Computed values

crystal & space group & case & method & ⟨δ⟩ relative to InSb [mm/s] \\
\hline
orthorhombic Y6Ni2Sb & Immm, No. 71 & 121Sb Mössbauer spectrum & r²SCAN & 1.30 \\
La2Pd3ZnSb4 & P-4m2 & 121Sb Mössbauer spectrum & r²SCAN & 0.56 \\
orthorhombic Eu5Cd2Sb5F & Cmcm, No. 63 & 121Sb Mössbauer spectrum & r2SCAN+rVV10 & 0.83 \\
orthorhombic Sr3Ag2Sb3 & Cmcm, No. 63 & 121Sb Mössbauer spectrum & r2SCAN+rVV10 & 0.65 \\
monoclinic InSbSe & Cm, No. 8 & 121Sb Mössbauer spectrum & r2SCAN+rVV10 & -2.27 \\
rhombohedral AcSb5O12 & R-3m, No. 166 & 121Sb Mössbauer spectrum & r²SCAN & 3.49 \\
monoclinic Ti3Pd4Sb4 & Pm, No. 6 & 121Sb Mössbauer spectrum & r²SCAN & 1.63 \\
La5BiSb4 & R-3m & 121Sb Mössbauer spectrum & r2SCAN+rVV10 & 1.06 \\
monoclinic Zn2Sn2Sb3As & C2, No. 5 & 121Sb Mössbauer spectrum & r2SCAN+rVV10 & 0.04 \\
tetragonal Ba8Sb5Cl & I-4, No. 82 & 121Sb Mössbauer spectrum & r2SCAN+rVV10 & 1.18 \\
AuSb2S2 & P21/m & 121Sb Mössbauer spectrum & r2SCAN+rVV10 & -4.42 \\
orthorhombic LaY2Sb3 & Immm, No. 71 & 121Sb Mössbauer spectrum & r2SCAN+rVV10 & 1.31 \\
Rb2SrTlSb2 & Pmc21 & 121Sb Mössbauer spectrum & r2SCAN+rVV10 & 0.14 \\
monoclinic KThSb2Se6 & P21/c, No. 14 & 121Sb Mössbauer spectrum & r2SCAN+rVV10 & -6.06 \\
rhombohedral Co3CuSb12 & R-3, No. 148 & 121Sb Mössbauer spectrum & r²SCAN & -1.07 \\
monoclinic Fe3CuSb8 & P2/m, No. 10 & 121Sb Mössbauer spectrum & r²SCAN & -0.81 \\
CaCuSb & P-6m2 & 121Sb Mössbauer spectrum & r²SCAN & 2.09 \\
Sc2CuSb4 & P-4m2 & 121Sb Mössbauer spectrum & r²SCAN & -0.44 \\
orthorhombic ScTiCo2Sb2 & Pmn21, No. 31 & 121Sb Mössbauer spectrum & r²SCAN & 2.73 \\
hexagonal U3ScSb5 & P63/mcm, No. 193 & 121Sb Mössbauer spectrum & r2SCAN+rVV10 & 0.66 \\
orthorhombic Ba4Sb2SiSe11 & Cmc21, No. 36 & 121Sb Mössbauer spectrum & r2SCAN+rVV10 & -4.31 \\
Ti2Rh2BiSb & Pm & 121Sb Mössbauer spectrum & r²SCAN & 2.64 \\
monoclinic Sc4Sb2AsSe & P2/m, No. 10 & 121Sb Mössbauer spectrum & r²SCAN & 1.39 \\
monoclinic SrCu3Sb2 & C2/m, No. 12 & 121Sb Mössbauer spectrum & r²SCAN & 1.00 \\
triclinic C6H18FeHgN4Sb2Se5 & P-1, No. 2 & 121Sb Mössbauer spectrum & r2SCAN+rVV10 & -4.38 \\
monoclinic SrRh3Sb2 & C2/m, No. 12 & 121Sb Mössbauer spectrum & r²SCAN & 1.90 \\
orthorhombic Ba5In4Sb6 & Pmmn, No. 59 & 121Sb Mössbauer spectrum & r2SCAN+rVV10 & 0.54 \\
tetragonal La2MgSb4 & P-4m2, No. 115 & 121Sb Mössbauer spectrum & r2SCAN+rVV10 & 0.07 \\
orthorhombic Na2CaMgSb2 & Pmc21, No. 26 & 121Sb Mössbauer spectrum & r2SCAN+rVV10 & 1.42 \\
rhombohedral Sb8Se9 & R-3m, No. 166 & 121Sb Mössbauer spectrum & r2SCAN+rVV10 & -6.10 \\
FeRhSb4 & P-1 & 121Sb Mössbauer spectrum & r²SCAN & -0.45 \\
monoclinic Sc4Sb2AsS & P2/m, No. 10 & 121Sb Mössbauer spectrum & r²SCAN & 1.36 \\